DFT results

crystal	case	method	remark	result
amorphous SiO₂ bearing 4.1 silicon-bound CH₃ groups per square nanometer	surface Si atom (bonded to 3 O, and to Cl of the adsorbate; 1.3 Å below the adsorbate-free surface's top heavy atom) beside reacted SiCl4 (split into Cl3Si (on O) and Cl (on Si)), coverage = 0.69/nm2	HSE06 ΔSCF on r2SCAN+rVV10 geometries	its lab check passed, but had no case like this; one small patch, and a learned potential made the glass; other products may be lower	Si 2p3/2 core-electron binding energy (CEBE) from the adsorbate-free substrate's vacuum level on a scale anchored to one measured line 108.11 eV; Si 2p3/2 relative binding energy (substrate line set to zero) 0.01 eV
Si0.5Ge0.5(100)-(2×1), with one H on each dimer atom	surface Si atom (bonded to H and 2 Ge, and to F of the adsorbate; 0.1 Å above the adsorbate-free surface's top heavy atom) beside reacted XeF2 (split into Xe (with no bond to the surface), F (on Si) and F (on Ge)), coverage 0.82 per nm²	HSE06 ΔSCF on r2SCAN+rVV10 geometries	its lab check passed, but had no case like this; one random arrangement of the alloy; other products may be lower	Si 2p3/2 core-electron binding energy (CEBE) from the adsorbate-free substrate's vacuum level on a scale anchored to one measured line 105.37 eV; Si 2p3/2 relative binding energy (substrate line set to zero) 1.37 eV
Si(100)-(2×1) with every dimer capped by one OH and one H, the OH groups aligned on one side of the row	surface Si atom (bonded to O and 2 Si, and to O of the adsorbate; 1.4 Å below the adsorbate-free surface's top heavy atom) beside reacted hexafluoroacetylacetone (enol) (inserted into a surface Si-Si bond), coverage = 0.85/nm2	HSE06 ΔSCF on r2SCAN+rVV10 geometries	its lab check passed, but had no case like this; other products may be lower	Si 2p3/2 core-electron binding energy (CEBE) from the adsorbate-free substrate's vacuum level on a scale anchored to one measured line 105.60 eV; Si 2p3/2 relative binding energy (substrate line set to zero) 1.92 eV
bare α-Al2O3(0001)	Si atom (in C3H9Si; bonded to 3 C, and to O of the surface) of the adsorbed product of the step SiMe3(NMe2) → SiMe3* + NMe2*, coverage 0.73 per nm²	r2SCAN ΔSCF on r2SCAN+rVV10 geometries	its lab check passed, but had no case like this; the product may have lower forms	Si 2p3/2 core-electron binding energy (CEBE) from the adsorbate-free substrate's vacuum level on a scale anchored to one measured line 105.38 eV
β-Si3N4(0001) with 6.0 NH2 and 6.0 NH per nm²	Si atom (in Cl2H2NSi; bonded to N and 2 Cl, and to N of the surface) of the adsorbed product of the step N-SiCl3* + NH3 → N-SiCl2(NH2)* + HCl (earlier: SiCl4 binds at N-H and loses Cl as HCl), coverage 0.67 per nm²	HSE06 ΔSCF on r2SCAN+rVV10 geometries	its lab check passed, but had no case like this; the product may have lower forms	Si 2p3/2 core-electron binding energy (CEBE) from the adsorbate-free substrate's vacuum level on a scale anchored to one measured line 106.50 eV; Si 2p3/2 relative binding energy (substrate line set to zero) 1.82 eV
clean C54 TiSi₂(001) surface	surface Si atom (bonded to 4 Ti and 3 Si, and to Ge of the adsorbate; 0.1 Å below the adsorbate-free surface's top heavy atom; one of 2 alike) beside intact adsorbed GeH4, coverage = 0.64/nm2	RPBE ΔSCF on r2SCAN+rVV10 geometries	its lab check passed, but had no case like this; the thin slab distorts; the surface is metastable, as it has a lower form; partly dissociated, with a bond stretched by over 18%; at best metastable, as a reacted form is lower	Si 2p3/2 binding energy (referenced to the Fermi level, calibrated to one measured line) 99.18 eV; Si 2p3/2 relative binding energy (substrate line set to zero) 0.10 eV
amorphous HfO₂ surface with OH at an areal density of 6.7 nm⁻²	Si atom (bonded to N and 3 C) of intact adsorbed trimethyl(pyrrolidino)silane, coverage = 0.84/nm2	r2SCAN ΔSCF on r2SCAN+rVV10 geometries	its lab check passed, but had no case like this; one small patch, and a learned potential made the glass	Si 2p3/2 core-electron binding energy (CEBE) from the adsorbate-free substrate's vacuum level on a scale anchored to one measured line 105.35 eV
bare Ru(0001)	Si atom (in Cl2Si; bonded to 2 Cl, and to 3 Ru of the surface) of reacted SiH2Cl2 (split into Cl2Si (on Ru) and 2 × H (on Ru)), coverage 0.99 per nm²	PBEsol ΔSCF on r2SCAN+rVV10 geometries	its lab check passed, but had no case like this; other products may be lower	Si 2p3/2 binding energy (referenced to the Fermi level, calibrated to one measured line) 100.27 eV